Q: What does PET-OMat-S (machine-learned potential) give for HfZr2Ti2N5 (space group Immm, orthorhombic)?
A: The cell volume per atom is 11.1 A^3/atom.